Computed values

r²SCAN+rVV10//rev-vdW-DF2 run on reaction MoCp(CO)2(NO)* + O* → MoCp(CO)(NO)* + CO2* on Mo(321) precovered with 10.8 O per nm², 1.67 nm² cell (remark: the same calculation in rev-vdW-DF2 missed its lab check on clean surfaces' barriers; the barrier may be too high, as the path starts above the reactants' lowest state; the layer rearranges into a higher form than its reference, and a lower one may exist) finished: energy barrier measured from the isolated adsorbed reactants = 3.07 eV